{"compound": "PrAu2Al2", "space_group": "P4/nmm", "method": "r2SCAN", "CIELAB lightness L*": 75, "CIELAB a*": 6, "yellowness (b*)": 6, "chroma C*": 9}
{"compound": "Ba2MgGa4Ge3", "space_group": "P-4m2", "method": "r2SCAN", "resistivity–mean free path product along the worst axis [×10⁻¹⁶ Ω m²]": 134}
{"compound": "Ca6MgGa", "space_group": "I4/mmm", "method": "r2SCAN", "nearest-neighbour bond length d(Ca–Ga) [Å]": 3.28, "nearest-neighbour bond length d(Ca–Mg) [Å]": 3.28, "Ca–Ca nearest-neighbor distance [Å]": 3.73}
{"compound": "alpha-VTeO4", "space_group": "P21/c", "method": "r2SCAN+U+rVV10", "effective electron mass at 18° to the c direction [m_0]": 1.9, "me* (18° from a*) [m_0]": 4.4, "me*[010] [m_0]": 4.7}